crystal; system; functional; remark; total IR absorption intensity of these bonds' stretches in the step's product state (E-field along the surface normal) [km/mol]
Si(110), with one H on each top Si atom; those unreacted Si-H bonds that were held in place (7 per cell) around the step Si-H* + MoO2Cl2 → Si-MoO2Cl* + HCl, 1.3 nm² cell; finite-field PBEsol; "not checked against measurements; another conformer than in r2SCAN+rVV10; the product may have lower forms; each bond is taken as a local mode"; 25
β-Si3N4(0001) with 6.0 NH2 and 6.0 NH per nm²; those unreacted N-H bonds that were held in place (12 per cell) around the step N-H* + HfBr4 → N-HfBr3* + HBr, 1.5 nm² cell; finite-field PBEsol; "not checked against measurements; the product may have lower forms; each bond is taken as a local mode"; 109
Si0.5Ge0.5(100) in which the dimer Si carries OH and the dimer Ge carries H, alternating sides along the row; those unreacted O-H bonds that were held in place (1 per cell) around the step O-H* + MoO2Cl2 → O-MoO2Cl* + HCl, 1.2 nm² surface cell; finite-field PBEsol; "not checked against measurements; one random arrangement of the alloy; the product may have lower forms; each bond is taken as a local mode"; 15
α-cristobalite SiO2(101) slab bearing 4.9 single silanols (≡Si-OH) per square nanometer of surface; those unreacted O-H bonds that were held in place (5 per cell) around the step O-SiMe3* + ZnEt2 → O-ZnEt* + SiMe3Et (earlier: SiMe3(NMe2) binds at O-H and loses NMe2 as HNMe2), 1.6 nm² surface cell; finite-field PBEsol; "not checked against measurements; the product may have lower forms; each bond is taken as a local mode"; 38